DFT results

Pd$_{5}$B$_{2}$ (C2/c, no. 15), r2SCAN structure, axes b < c < a by r2SCAN + Boltzmann transport with a constant relaxation time (remark: this method missed its lab check on Hall coefficients for a constant mean free path; a component's sign depends on the scattering that is assumed) → orientationally averaged weak-field ordinary Hall coefficient at 295 K 1.46 ×10⁻¹⁰ m³/C
ditungsten nitride (W$_{2}$N) (I4$_{1}$/amd, no. 141), r2SCAN structure by r2SCAN with spin–orbit coupling + Boltzmann transport with a constant relaxation time (remark: the same calculation in r2SCAN missed its lab check on Hall coefficients for a constant mean free path; the lattice has imaginary phonons at 295 K in one or more functionals) → ordinary Hall effect (OHE) coefficient in a weak a-axis magnetic field at 295 K (negative for electrons) -2.11 ×10⁻¹⁰ m³/C, low-field ordinary Hall coeff. (295 K, B ∥ c, n-type negative) -1.81 ×10⁻¹⁰ m³/C, orientationally averaged weak-field ordinary Hall coefficient at 295 K -2.01 ×10⁻¹⁰ m³/C
Lu8Te (P-62m), r2SCAN structure by r2SCAN with spin–orbit coupling + Boltzmann transport with a constant mean free path (remark: the same calculation in r2SCAN missed its lab check; a component's sign depends on the scattering that is assumed; so anisotropic that a polycrystal's value can lie far from the mean) → ordinary Hall effect (OHE) coefficient in a weak a-axis magnetic field at 295 K (negative for electrons) -4.01 ×10⁻¹⁰ m³/C, low-field ordinary Hall coeff. (295 K, B ∥ c, n-type negative) -1.11 ×10⁻¹⁰ m³/C, orientationally averaged weak-field ordinary Hall coefficient at 295 K -3.04 ×10⁻¹⁰ m³/C
Sc$_{5}$Ge$_{3}$ (P6$_{3}$/mcm, no. 193), r2SCAN structure by LAK + Boltzmann transport with a constant relaxation time (remark: the same calculation in r2SCAN missed its lab check on Hall coefficients for a constant mean free path) → ordinary Hall effect (OHE) coefficient in a weak a-axis magnetic field at 295 K (negative for electrons) -3.53 ×10⁻¹⁰ m³/C, low-field ordinary Hall coeff. (295 K, B ∥ c, n-type negative) -2.72 ×10⁻¹⁰ m³/C, orientationally averaged weak-field ordinary Hall coefficient at 295 K -3.26 ×10⁻¹⁰ m³/C
MoSi2-type Ti$_{2}$Zn by r2SCAN + Boltzmann transport with electron-phonon scattering (remark: this method missed its lab check on Hall coefficients for a constant mean free path) → ordinary Hall effect (OHE) coefficient in a weak a-axis magnetic field at 295 K (negative for electrons) -1.47 ×10⁻¹⁰ m³/C, low-field ordinary Hall coeff. (295 K, B ∥ c, n-type negative) -0.502 ×10⁻¹⁰ m³/C, orientationally averaged weak-field ordinary Hall coefficient at 295 K -1.15 ×10⁻¹⁰ m³/C, lattice-scattering-limited Hall mobility at 295 K based on averages over directions 2.3 cm2/V·s
Zr6CuBi2 (P-62m), r2SCAN structure by r2SCAN + Boltzmann transport with a constant relaxation time (remark: this method missed its lab check on Hall coefficients for a constant mean free path; so anisotropic that a polycrystal's value can lie far from the mean) → ordinary Hall effect (OHE) coefficient in a weak a-axis magnetic field at 295 K (negative for electrons) 0.951 ×10⁻¹⁰ m³/C, low-field ordinary Hall coeff. (295 K, B ∥ c, n-type negative) 29.3 ×10⁻¹⁰ m³/C, orientationally averaged weak-field ordinary Hall coefficient at 295 K 10.4 ×10⁻¹⁰ m³/C
YAgSn (P6$_{3}$mc, no. 186), r2SCAN structure by LAK + Boltzmann transport with a constant relaxation time (remark: the same calculation in r2SCAN missed its lab check on Hall coefficients for a constant mean free path; the mean Hall coefficient's sign depends on the scattering that is assumed; so anisotropic that a polycrystal's value can lie far from the mean) → ordinary Hall effect (OHE) coefficient in a weak a-axis magnetic field at 295 K (negative for electrons) 43.2 ×10⁻¹⁰ m³/C, low-field ordinary Hall coeff. (295 K, B ∥ c, n-type negative) 68.1 ×10⁻¹⁰ m³/C, orientationally averaged weak-field ordinary Hall coefficient at 295 K 51.5 ×10⁻¹⁰ m³/C
SrPd4B (Pnma), r2SCAN structure, axes b < a < c by r2SCAN with spin–orbit coupling + Boltzmann transport with a constant mean free path (remark: the same calculation in r2SCAN missed its lab check; the mean Hall coefficient's sign depends on the scattering that is assumed; so anisotropic that a polycrystal's value can lie far from the mean) → ordinary Hall effect (OHE) coefficient in a weak a-axis magnetic field at 295 K (negative for electrons) 8.96 ×10⁻¹⁰ m³/C, ordinary low-field Hall coefficient R$_{H}$ for B ∥ b at 295 K (negative for electrons) -1.35 ×10⁻¹⁰ m³/C, low-field ordinary Hall coeff. (295 K, B ∥ c, n-type negative) -7.39 ×10⁻¹⁰ m³/C, orientationally averaged weak-field ordinary Hall coefficient at 295 K 0.071 ×10⁻¹⁰ m³/C
Pd$_{2}$As (Cmc2$_{1}$, no. 36), r2SCAN structure, axes a < c < b by HSE06 + Boltzmann transport with a constant mean free path (remark: the same calculation in r2SCAN missed its lab check) → ordinary Hall effect (OHE) coefficient in a weak a-axis magnetic field at 295 K (negative for electrons) -11.9 ×10⁻¹⁰ m³/C, ordinary low-field Hall coefficient R$_{H}$ for B ∥ b at 295 K (negative for electrons) 0.475 ×10⁻¹⁰ m³/C, low-field ordinary Hall coeff. (295 K, B ∥ c, n-type negative) 2.42 ×10⁻¹⁰ m³/C, orientationally averaged weak-field ordinary Hall coefficient at 295 K -3.01 ×10⁻¹⁰ m³/C
HfPdGa (P$\bar{6}$2c, no. 190), r2SCAN structure by HSE06 + Boltzmann transport with a constant mean free path (remark: the same calculation in r2SCAN missed its lab check; so anisotropic that a polycrystal's value can lie far from the mean) → ordinary Hall effect (OHE) coefficient in a weak a-axis magnetic field at 295 K (negative for electrons) -2.92 ×10⁻¹⁰ m³/C, low-field ordinary Hall coeff. (295 K, B ∥ c, n-type negative) -39.0 ×10⁻¹⁰ m³/C, orientationally averaged weak-field ordinary Hall coefficient at 295 K -14.9 ×10⁻¹⁰ m³/C
BaIr$_{2}$In$_{9}$ (P6/mmm, no. 191), r2SCAN structure by HSE06 + Boltzmann transport with a constant mean free path (remark: the same calculation in r2SCAN missed its lab check) → ordinary Hall effect (OHE) coefficient in a weak a-axis magnetic field at 295 K (negative for electrons) 14.4 ×10⁻¹⁰ m³/C, low-field ordinary Hall coeff. (295 K, B ∥ c, n-type negative) 5.80 ×10⁻¹⁰ m³/C, orientationally averaged weak-field ordinary Hall coefficient at 295 K 11.6 ×10⁻¹⁰ m³/C
face-centered cubic silver, r2SCAN structure by LAK + Boltzmann transport with a constant mean free path (remark: the same calculation in r2SCAN missed its lab check) → weak-field ordinary Hall coefficient at 295 K -0.733 ×10⁻¹⁰ m³/C
B2 AuCd (Pm-3m), r2SCAN structure by LAK + Boltzmann transport with a constant mean free path (remark: the same calculation in r2SCAN missed its lab check; the lattice has imaginary phonons at 295 K in one or more functionals; the mean Hall coefficient's sign depends on the scattering that is assumed) → weak-field ordinary Hall coefficient at 295 K 0.397 ×10⁻¹⁰ m³/C
Li$_{5}$Tl$_{2}$ (R$\bar{3}$m, no. 166), r2SCAN structure by r2SCAN with spin–orbit coupling + Boltzmann transport with a constant relaxation time (remark: the same calculation in r2SCAN missed its lab check on Hall coefficients for a constant mean free path; a component's sign depends on the scattering that is assumed) → ordinary Hall effect (OHE) coefficient in a weak a-axis magnetic field at 295 K (negative for electrons) -1.28 ×10⁻¹⁰ m³/C, low-field ordinary Hall coeff. (295 K, B ∥ c, n-type negative) 1.85 ×10⁻¹⁰ m³/C, orientationally averaged weak-field ordinary Hall coefficient at 295 K -0.236 ×10⁻¹⁰ m³/C
K$_{3}$Au$_{5}$In (Imma, no. 74), r2SCAN structure, axes a < c < b by r2SCAN with spin–orbit coupling + Boltzmann transport with a constant relaxation time (remark: the same calculation in r2SCAN missed its lab check on Hall coefficients for a constant mean free path) → ordinary Hall effect (OHE) coefficient in a weak a-axis magnetic field at 295 K (negative for electrons) -16.1 ×10⁻¹⁰ m³/C, ordinary low-field Hall coefficient R$_{H}$ for B ∥ b at 295 K (negative for electrons) -11.7 ×10⁻¹⁰ m³/C, low-field ordinary Hall coeff. (295 K, B ∥ c, n-type negative) -2.61 ×10⁻¹⁰ m³/C, orientationally averaged weak-field ordinary Hall coefficient at 295 K -10.1 ×10⁻¹⁰ m³/C
ullmannite-type PdSbS (P213), r2SCAN structure by r2SCAN + Boltzmann transport with a constant relaxation time (remark: this method missed its lab check on Hall coefficients for a constant mean free path; the mean Hall coefficient's sign depends on the scattering that is assumed) → weak-field ordinary Hall coefficient at 295 K -10.7 ×10⁻¹⁰ m³/C
LaRu2Si2 (I4/mmm), r2SCAN structure by r2SCAN with spin–orbit coupling + Boltzmann transport with a constant mean free path (remark: the same calculation in r2SCAN missed its lab check; so anisotropic that a polycrystal's value can lie far from the mean) → ordinary Hall effect (OHE) coefficient in a weak a-axis magnetic field at 295 K (negative for electrons) 2.60 ×10⁻¹⁰ m³/C, low-field ordinary Hall coeff. (295 K, B ∥ c, n-type negative) 3.60 ×10⁻¹⁰ m³/C, orientationally averaged weak-field ordinary Hall coefficient at 295 K 2.93 ×10⁻¹⁰ m³/C
ZrW2 (Fd-3m), r2SCAN structure by PBEsol + Boltzmann transport with a constant relaxation time (remark: the same calculation in r2SCAN missed its lab check on Hall coefficients for a constant mean free path; the mean Hall coefficient's sign depends on the scattering that is assumed) → weak-field ordinary Hall coefficient at 295 K 1.16 ×10⁻¹⁰ m³/C
Ca$_{2}$Rh$_{5}$B$_{4}$ (Fmmm, no. 69), r2SCAN structure, axes a < b < c by HSE06 + Boltzmann transport with a constant relaxation time (remark: the same calculation in r2SCAN missed its lab check on Hall coefficients for a constant mean free path) → ordinary Hall effect (OHE) coefficient in a weak a-axis magnetic field at 295 K (negative for electrons) 3.42 ×10⁻¹⁰ m³/C, ordinary low-field Hall coefficient R$_{H}$ for B ∥ b at 295 K (negative for electrons) 7.60 ×10⁻¹⁰ m³/C, low-field ordinary Hall coeff. (295 K, B ∥ c, n-type negative) 3.94 ×10⁻¹⁰ m³/C, orientationally averaged weak-field ordinary Hall coefficient at 295 K 4.99 ×10⁻¹⁰ m³/C
Zr$_{3}$Al$_{3}$C$_{5}$ (P6$_{3}$/mmc, no. 194), r2SCAN structure by PBEsol + Boltzmann transport with a constant mean free path (remark: the same calculation in r2SCAN missed its lab check; so anisotropic that a polycrystal's value can lie far from the mean; numerically unsure, as it hardly conducts in one direction) → ordinary Hall effect (OHE) coefficient in a weak a-axis magnetic field at 295 K (negative for electrons) -4.64 ×10⁻¹⁰ m³/C, low-field ordinary Hall coeff. (295 K, B ∥ c, n-type negative) -6.19 ×10⁻¹⁰ m³/C, orientationally averaged weak-field ordinary Hall coefficient at 295 K -5.16 ×10⁻¹⁰ m³/C
Lu7Te (Cmcm), r2SCAN structure, axes a < b < c by PBEsol + Boltzmann transport with a constant mean free path (remark: the same calculation in r2SCAN missed its lab check; a lower, magnetic state may exist; so anisotropic that a polycrystal's value can lie far from the mean) → ordinary Hall effect (OHE) coefficient in a weak a-axis magnetic field at 295 K (negative for electrons) -25.7 ×10⁻¹⁰ m³/C, ordinary low-field Hall coefficient R$_{H}$ for B ∥ b at 295 K (negative for electrons) -0.860 ×10⁻¹⁰ m³/C, low-field ordinary Hall coeff. (295 K, B ∥ c, n-type negative) -3.50 ×10⁻¹⁰ m³/C, orientationally averaged weak-field ordinary Hall coefficient at 295 K -10.0 ×10⁻¹⁰ m³/C
Lu3Ir3Ga8 (Immm), r2SCAN structure, axes a < b < c by r2SCAN with spin–orbit coupling + Boltzmann transport with a constant mean free path (remark: the same calculation in r2SCAN missed its lab check; the mean Hall coefficient's sign depends on the scattering that is assumed; so anisotropic that a polycrystal's value can lie far from the mean) → ordinary Hall effect (OHE) coefficient in a weak a-axis magnetic field at 295 K (negative for electrons) -7.91 ×10⁻¹⁰ m³/C, ordinary low-field Hall coefficient R$_{H}$ for B ∥ b at 295 K (negative for electrons) 4.13 ×10⁻¹⁰ m³/C, low-field ordinary Hall coeff. (295 K, B ∥ c, n-type negative) 1.19 ×10⁻¹⁰ m³/C, orientationally averaged weak-field ordinary Hall coefficient at 295 K -0.862 ×10⁻¹⁰ m³/C
RhSn$_{2}$ (I4/mcm, no. 140), r2SCAN structure by HSE06 + Boltzmann transport with a constant mean free path (remark: the same calculation in r2SCAN missed its lab check) → ordinary Hall effect (OHE) coefficient in a weak a-axis magnetic field at 295 K (negative for electrons) 2.52 ×10⁻¹⁰ m³/C, low-field ordinary Hall coeff. (295 K, B ∥ c, n-type negative) 0.965 ×10⁻¹⁰ m³/C, orientationally averaged weak-field ordinary Hall coefficient at 295 K 2.00 ×10⁻¹⁰ m³/C
La2Zn5Pb (Cmcm), r2SCAN structure, axes a < c < b by r2SCAN with spin–orbit coupling + Boltzmann transport with a constant mean free path (remark: the same calculation in r2SCAN missed its lab check; a component's sign depends on the scattering that is assumed; so anisotropic that a polycrystal's value can lie far from the mean) → ordinary Hall effect (OHE) coefficient in a weak a-axis magnetic field at 295 K (negative for electrons) -6.22 ×10⁻¹⁰ m³/C, ordinary low-field Hall coefficient R$_{H}$ for B ∥ b at 295 K (negative for electrons) -0.326 ×10⁻¹⁰ m³/C, low-field ordinary Hall coeff. (295 K, B ∥ c, n-type negative) -1.95 ×10⁻¹⁰ m³/C, orientationally averaged weak-field ordinary Hall coefficient at 295 K -2.83 ×10⁻¹⁰ m³/C